| crystal | space group | case | method | result |
|---|---|---|---|---|
| Sc2PdAu | No. 123 | Lu_Sc, 1/16 substitution | r2SCAN meta-GGA | density of states within about 0.4 eV of the Fermi level 0.679 states/eV per atom |
| gurimite (Ba3V2O8) | - | Cr_V, 1/4 substitution | HSE06 hybrid DFT | net spin moment of the cell 1 μB; largest spin moment on one atom 1.055 μB |
| ZnBF5 | No. 15 | Ga_Zn, 1/4 substitution | r2SCAN meta-GGA | substitution energy 1.88 eV |
| VPt | P4/mmm | (101) surface, 15.4 Å film | HSE06 hybrid DFT | density of states within about 0.2 eV of the Fermi level 0.624 states/eV per atom |